{"formula": "NaInTe2", "sg": "I4/mcm", "xc": "HSE06 hybrid DFT", "ΔEf [eV/atom]": -0.71}
{"formula": "Sn₂Bi₂Se₅", "sg": "P3̄m1, #164", "xc": "HSE06+D3", "calculated Eg [eV]": 0.38}